First-principles data

Compound; Case; Method; Remark; Energy relative to the polar form [meV per 5-atom cell]
α-In₂Se₃-type Ga₂Se₃ monolayer; at -4% biaxial strain, in a form with sixfold metals and the middle anion off-centre, on the polar form's lattice; r2SCAN+rVV10; not checked against measurements; 102.61
α-In₂Se₃-type Ga₂O₃ monolayer; in a form that is polar, but stacked as AbBaC, on its own relaxed lattice; PBEsol; not checked against measurements; 3.63